Calculations on H at an interstitial site in amorphous In-Ga-Zn oxide (In:Ga:Zn = 1:1:2 at. ratio) (162-atom sample no. 5, Fermi level at the conduction band minimum, against ½H2) with HISS (remark: a learned potential made the glass; not checked against measurements) yield a minimum E_form over sites (q = -1, hydroxyl next to 2 trapped electrons) of 0.41 eV.

Calculations on interstitial H in amorphous In-Si-O with an In/Si atomic ratio of 5/1 (155-atom sample no. 1, Fermi level at the conduction band minimum, against ½H2) with HSE06 (relaxed in HSE06) (remark: a learned potential made the glass; not checked against measurements; includes a lasting rearrangement of the glass) yield a minimum E_form over sites (q = -1, hydroxyl next to 2 trapped electrons) of 0.09 eV.

Calculations on interstitial H in amorphous In-Ti-O with an In/Ti atomic ratio of 5/1 (155-atom sample no. 5, Fermi level at the conduction band minimum, against ½H2) with r²SCAN (remark: a learned potential made the glass; not checked against measurements) yield a min. E_f over sites (charge state +1) of -1.16 eV and a lowest formation energy over sites at charge -1, considering only hydride configurations at -1 of 0.91 eV.

Calculations on V_O defect in amorphous In-Ga-Zn oxide, In/Ga/Zn = 2/1/1 (171-atom sample no. 2, Fermi level at the conduction band minimum, against ½O2) with HSE (remark: a learned potential made the glass; not checked against measurements) yield a min. E_f over sites (charge state +2) of 1.64 eV.